Computed values

Within HSE06+D3(BJ), C<sub>2</sub>N<sub>4</sub>O<sub>4</sub>Se<sub>3</sub> in C2/c is found to have a calculated bandgap of 1.84 eV.